Computed values

Task: estimate the CCSD(T)//ωB97X-D3(BJ) result for the reaction NCl3(g) + e⁻ → NCl2⁺(g) + Cl⁻(g) + e⁻ (remark: not checked against measurements).
Answer: thermochemical threshold energy at 0 K 7.93 eV

Task: estimate the B3LYP-D4/C-PCM result for the intermediate in the aqueous cleavage of the Ge-Si bond of GeH-Si at a corner of a ten-atom cage cut from silicon and capped with H, as on a (111) face, with Si elsewhere (a cluster model of SiGe) by F⁻ (3 further explicit waters, etchant at 1 mol/L, direct path with no adduct; at this point: with the bond broken and a new group on the center).
Answer: Ge-Si distance (bond to the leaving group) 4.421 Å